crystal	space group	case	method	bulk modulus B [GPa]
Cu4LiMn7	Pmm2, no. 25	-	SevenNet-0 (machine-learned potential)	136
Ta2CrCu	P4/mmm	-	HSE06	207
B2CaFe2	I4/mmm, no. 139	-	LDA	90
Cs2I6NaYb	Fm-3m, no. 225	-	PBEsol	14
Br2Cl2Rb2Zn	I4/mmm, no. 139	-	SevenNet-l3i5 (machine-learned potential)	15
WZn2Zr5	I4/mmm, no. 139	lattice fixed to that of Ti5WZn2	PBEsol	233
SbTa	P213, no. 198	lattice fixed to that of ScSb	PET-OMat-S (machine-learned potential)	62
Ag2As4Sr3Zn2	P-3m1, no. 164	-	PET-OMAD-S (machine-learned potential)	55
TaNi7	Fm-3m	-	EAM (force field)	197
Zn5SnS5Se	Pm	-	PET-OMat-S (machine-learned potential)	50
AgAlCd2Se4	I-42m, no. 121	-	r2SCAN	55
MgRuSc2	P4/mmm, no. 123	-	PBEsol	72
AgAlCd2S4	Aem2, no. 39	-	SevenNet-0 (machine-learned potential)	53
N2NiSn	I-42d, no. 122	-	MACE-MPA-0 (machine-learned potential)	110
UFe2Si2	I4/mmm	-	PET-OMat-S (machine-learned potential)	171
Pd2Pt7	P-62m, no. 189	-	PBEsol	263
Al3GaP3Sb	R3m, no. 160	-	HISS+SOC	84
HfIn5Rh	P4/mmm, no. 123	-	r2SCAN	94
Ag2O2Sr	P-3m1, no. 164	lattice fixed to that of Na2SrO2	MACE-MPA-0 (machine-learned potential)	104
CdSZnZr4	P-1, no. 2	-	MACE-MPA-0 (machine-learned potential)	93
BiLiO6Sc2	R3, no. 146	R3-type order, 12% pairs of dissimilar atoms	PBEsol	95
C4MoV3	P4/mmm, no. 123	lattice fixed to that of V3CrC4	HSE06	456
BaCaP	P4/nmm	-	PET-MAD-S 1.6 (machine-learned potential)	39
ScCoZn	Imma	-	SevenNet-0 (machine-learned potential)	104